4H-SiC(11-20), originally bare, with an adsorbed HBr density of 7.5 nm⁻², 1.07 nm² supercell by r2SCAN+rVV10 (remark: from a provisional projection) → ICOHP_avg,before of retained Si–C back bonds for surface Si that ends up bonded to 1 added Br -8.54 eV, mean ICOHP per intact Si–C back bond in the modified surface, surface Si carrying 1 added Br -7.21 eV